La3AuS6 (P-1), (110) surface, 14.2 Å film by GGA-PBEsol (remark: doubtful: the cells may differ in a second way, such as a distortion that only some of them made, so their differences needn't come from the stated change) → E_vac − E_CBM 4.68 eV
orthorhombic antimony selenoiodide (Pnma), Te on the I site (Te_I), 12.5% Te by r2SCAN+D3(BJ) → a 8.845 angstrom, lattice parameter b 4.145 angstrom, unit-cell parameter c 10.46 angstrom, mean distance between the dopant and its 2 nearest neighbours 3.001 angstrom, lattice volume change on a per-atom basis -0.395 %
rhombohedral Al3GaMg2O8 (R3m), F on the O site (F_O) (next to 3 Al and 1 Mg), 1 in 32 by vdW-DF2 (remark: doubtful: it includes the strain energy of another functional's geometry) → energy of substitution 1.14 eV
1T-silicon ditelluride, Nb on the Si site (Nb_Si), 1 in 18 by r²SCAN (remark: doubtful) → electronic DOS in a window of about ±0.4 eV centered on the Fermi energy 0.363 states/eV per atom
β-strontium orthosilicate, Na on the Sr site (Na_Sr) (8-fold site), 1 in 8 by PBEsol+D3(BJ) → total magnetic moment per cell 1 μ_B, largest atomic spin magnetic moment 0.382 μ_B
monoclinic calcium stannate (P2_1/c), S on the O site (S_O) (next to 1 Sn), 1 in 24 by HSE → a 6.584 angstrom, lattice parameter b 5.499 angstrom, unit-cell parameter c 7.357 angstrom, ⟨dNN⟩ at the dopant site 2.337 angstrom, lattice volume change on a per-atom basis 2.781 %
monoclinic Sn2CaGe2O9 (C2) by GGA-PBEsol → average volume per atom 13.6 A^3/atom
monoclinic ordered Hf0.4Zr0.6C (100) surface (C2/m), 19.0 Å film by SG4 → E_vac − EF 3.51 eV
Ba2SrS3 (Immm), (100) surface, 11.0 Å film by vdW-DF3-opt2 (remark: doubtful: it includes the strain energy of another functional's geometry) → E_surf 0.88 J m-2
orthorhombic MgNa2Cl2Br2 (Cmmm) by HSE → a 7.960 angstrom, lattice parameter b 11.80 angstrom, unit-cell parameter c 3.906 angstrom, D_calc 2.725 g/cm³, mean nearest-neighbour distance 2.655 angstrom, mean bond length at the Mg site for 6-fold coordination 2.636 angstrom
tetragonal ordered Sn0.5Ge3.5C (I-4m2) by HISS → computed band gap 0.00 eV
tetragonal PdRh2La2 (101) surface (P4/mbm), 12.0 Å film by GGA-PBEsol (remark: doubtful: the cells may differ in a second way, such as a distortion that only some of them made, so their differences needn't come from the stated change) → E_surf 1.06 J m-2
monoclinic NbNaS6 (Cc), neutral He interstitial (He_i), 32-atom cell by HSE → computed maximum bandgap in the neighbourhood of the Fermi energy 2.554 eV, computed gap between the highest occupied and lowest unoccupied levels 2.554 eV
CaIrP (I41md) by r2SCAN-L (remark: doubtful: it includes the strain energy of another functional's geometry) → formation energy per atom -1.01 eV atom⁻¹
rhombohedral potassium iodate (R3), N on the O site (N_O) (site 2 of 4), 1 in 24 by HISS → computed gap between the highest occupied and lowest unoccupied levels 3.208 eV, total magnetic moment per cell 1 μ_B, largest atomic spin magnetic moment 0.693 μ_B
S (P32), Li substituting for S (site 2 of 2), 1 in 27 by ωB97X (remark: doubtful) → computed maximum bandgap in the neighbourhood of the Fermi energy 4.837 eV; vs experimental value: undoped S (Fddd): band gap 2.6 eV (300 K)
monoclinic AuAg3Ca2Ge2S4Se4 (P2) by HSE → D_calc 4.924 g/cm³, mean nearest-neighbour distance 2.396 angstrom, a 6.758 angstrom, lattice parameter b 7.224 angstrom, unit-cell parameter c 8.238 angstrom, lattice parameter β (conventional cell) 93.54 deg
Hf3SiN (Cmcm) by r2SCAN+SOC → electronic DOS in a window of about ±0.2 eV centered on the Fermi energy 0.366 states/eV per atom
UMoB4 (Cmmm), Hf substituting for U, 1 in 4 by DFT-LDA (remark: doubtful) → total magnetic moment per cell 0.000 μ_B
monoclinic Zn2Hg2CdS5 (Cm) by Stillinger-Weber (force field) → G_VRH 27.28 GPa, Hill Young's modulus EH 72.80 GPa, highest Γ-point phonon frequency of the simulation cell 442.4 cm-1, energy of mixing ΔE_mix (reference states: Hg3Zn2S5 and Cd3Zn2S5, both in space group Cm) -0.422 meV/atom, Poisson's ratio from the Hill-averaged bulk and shear moduli 0.334, polycrystalline P-wave velocity 4.325 km s⁻¹
TaMoFe4 (F-43m), neutral Mo vacancy, 24-atom cell, from the pure elements by SevenNet-l3i5 (machine-learned potential) → E_form 2.55 eV
tetragonal CuBaSi (100) surface (P4/nmm), 4.2 Å film by r2SCAN+SOC → computed band gap 0.00 eV
triclinic manganese thiochromite (P-1), neutral S-site vacancy (V_S) (4-fold site), 28-atom cell, from the pure elements by r²SCAN (remark: doubtful: it includes the strain energy of another functional's geometry) → E_form 2.81 eV
hexagonal NiTi5Sb3 (P6_3/mcm), Zr on the Ti site (Zr_Ti) (8-fold site), 1 in 20 by SevenNet-0 (machine-learned potential) → energy of substitution -0.05 eV
orthorhombic GaRhZr (Amm2) by GGA-PBEsol → average volume per atom 16.4 A^3/atom
rhombohedral Al2BiTiO6 (R3), neutral O-site vacancy (V_O) (site 2 of 2), 40-atom cell, from the pure elements by BEEF-vdW (remark: doubtful: it includes the strain energy of another functional's geometry) → E_form 5.11 eV
triclinic Ga5Rh3 (P-1), Al on the Ga site (Al_Ga) (site 2 of 5), 1 in 20 by mTASK → electronic DOS in a window of about ±0.4 eV centered on the Fermi energy 0.238 states/eV per atom
trigonal Co2Fe2Mn (P3m1) by MEAM (force field) → C44 48.66 GPa, Poisson's ratio from the Hill-averaged bulk and shear moduli 0.356
orthorhombic Ga2GeO5 (Pnnm), Fe on the Ge site (Fe_Ge), 1 in 4 by r²SCAN → a 8.088 angstrom, lattice parameter b 8.299 angstrom, unit-cell parameter c 5.871 angstrom, mean distance between the dopant and its 4 nearest neighbours 1.783 angstrom, lattice volume change on a per-atom basis 0.249 %
BaCa3Zn2N2Sb2 (Pm) by WC → formation energy per atom -0.91 eV atom⁻¹
triclinic AuBa2N2 (P-1), neutral N-site vacancy (V_N), 30-atom cell by HSE12s → electronic DOS in a window of about ±0.4 eV centered on the Fermi energy 0.340 states/eV per atom
monoclinic AuK5Cl4 (010) surface (C2/m), 8.9 Å film by GGA-PBEsol → computed smallest direct gap 3.429 eV